Calculated properties

- NiAs-type CoSb (P63/mmc): DFT (r2SCAN) percentage change in lattice constant a for a volume change of 1% 0.37, Δc/c0 in percent at a ΔV/V0 of 1% 0.27
- pyrochlore Lu2Sn2O7, evaluated at temperature T = 300 K: DFT (r2SCAN) median mean free path (MFP) of heat-conducting phonons 21 nm, median group velocity of heat-carrying phonons 3.0 km s⁻¹, median τph (heat carriers) 4.9 ps